Simulation summary

compound & space group & functional & result \\
\hline
Na2Lu(CO3)(PO4) & P21/m, no. 11 & r²SCAN shifted to the HSE06 gap & index of refraction along b at a wavelength of 589 nm 1.54; index of refraction at 589 nm along a principal axis tilted 8° from a 1.59; index of refraction at 589 nm almost perpendicular to the ab-plane 1.62 \\
Fr2OsBr6 & Fm-3m, no. 225 & HSE06 & computed bandgap energy 1.50 eV \\